Compound; Case; Functional; Remark; ⁶⁷Zn C_Q [MHz]
amorphous InGaZnO₄; Zn atom (bonded to 4 O at 1.93 to 2.05 Å), quenched sample no. 7, free of defects; HSE06 on r2SCAN geometries; "such values missed their lab check; a learned potential made the glass"; 28.8